DFT results

Calculations on a freestanding HfO₂ membrane with (001) faces and 3 cation layers, derived from the polar oIII polymorph (Pca2_1) (polar axis c, with 2 H2O taken up on each face and 1 × (H⁺ taken off on the positive face and H⁺ added on the negative face) per 26 Å² cell) with one-shot HSE06 on r²SCAN+rVV10 orbitals and geometries (remark: not checked against measurements) yield a surface energy per unit area (mean of both faces, relative to the crystal and free H2O at 0 K) of -0.1 J/m2, a formation energy relative to monoclinic P21/c bulk and gas-phase H₂O at 0 K of 19.7 meV per cation, a polymorph energy of the bulk from which the slab was cut, measured from the monoclinic (P21/c) bulk of 71.9 meV per cation and a change in total energy per cell when the adsorbate-free film takes up H₂O (negative if stabilizing) of -7.758 eV.
With r²SCAN+rVV10, we obtain for an unsupported (1̄11) nanosheet comprising 8 cationic layers of m-ZrO₂ (P21/c) (with 4 H2O taken up on each face per 44 Å² cell) (remark: this method missed its lab check) a surface energy per unit area (mean of both faces, relative to the crystal and free H2O at 0 K) of -0.4 J/m2 and a reaction energy per H₂O taken up by the bare film (negative if exothermic) of -1.217 eV.
Calculations on an unsupported (010) nanosheet comprising 6 cationic layers of m-Hf₀.₅Zr₀.₅O₂ (P21/c) (Hf and Zr in alternate planes, with 2 HF taken up on each face per 27 Å² cell) with one-shot HSE06 on r²SCAN+rVV10 orbitals and geometries (remark: not checked against measurements) yield a surface energy per unit area (mean of both faces, relative to the crystal and free HF at 0 K) of -0.8 J/m2, a formation energy relative to monoclinic P21/c bulk and gas-phase HF at 0 K of -230.3 meV per cation and a reaction energy per HF taken up by the bare film (negative if exothermic) of -1.815 eV.